- La4Zn3Si5 in No. 187, Ga substituting for Zn (Ga_{Zn}) (site 1 of 2), substituted fraction x = 1/9: DFT-r2SCAN unit-cell edge length a 4.187 Å, length of lattice vector c 17.57 Å, mean distance between the dopant and its 3 nearest neighbours 2.440 Å, ΔV_atom/V_atom -0.064 %
- Ca3Pt2Rh2Ge4 in Immm, neutral Ge vacancy (3-fold site), 33-atom cell: DFT-PBEsol D(E) averaged from about 0.4 eV below to about 0.4 eV above EF 0.419 states/eV per atom
- MgPt2AlGa in No. 42: PET-MAD-S 1.6 (machine-learned potential) bulk modulus K 115 GPa
- Li2PtAl in F-43m, (110) surface, 6.4 Å film: v2-sregTM (remark: doubtful) electron work function 3.8 eV
- Sr2Pd4Ge3Si in No. 115, Au substituting for Pd (Au_{Pd}) (site 3 of 3), substituted fraction x = 1/16: HSEsol D(E) averaged from about 0.4 eV below to about 0.4 eV above EF 0.393 states/eV per atom
- Ruddlesden-Popper Ba2SnO4, vanadium substituting for Sn, substituted fraction x = 1/5: SOGGA total spin moment per cell 0.999 μB, highest spin magnetic moment among all atomic sites 0.926 μB
- Rh2Co3Ni in No. 156, (11-20) face, film 7.7 angstroms in thickness: DFT-PBEsol net spin moment 1.1 μB/atom
- CsNaPH in No. 156, (11-20) face, film 20.3 angstroms in thickness: rMS-RPBEl IP 2.7 eV
- ScCoBN in No. 129, In substituting for Sc (In_{Sc}), substituted fraction x = 1/8: DFT (LDA) D(E) averaged from about 0.4 eV below to about 0.4 eV above EF 0.323 states/eV per atom
- Pt3Te8 in No. 148, (0001) face, film 3.6 angstroms in thickness: DFT-PBEsol surface energy γ 0.4 J m⁻²
- ZrSn4S10, sheet: DFT-r2SCAN E_vac − E_CBM 5.7 eV
- Ta4Nb4Pb in Imm2: DFT-PBEsol formation energy from the elements 0.1 eV per atom